Calculated properties

DFT-r2SCAN predicts that a (10-11)-oriented surface of FeSr3N3 in No. 176 has a DFT-r2SCAN NH2 adsorption energy of -1.17 eV.